DFT results

crystal, space group, system, method, remark, result, experimental value
δ-titanium nitride(110), -, film 7.5 angstroms in thickness, LDA, -, work function 3.42 eV, TiN (Fm-3m): work function = 3.74 eV (approximate value)
In3Sr, "P63/mmc, No. 194", -, PBE+D3(BJ), doubtful: it includes the strain energy of another functional's geometry, E_f -0.36 eV atom⁻¹, -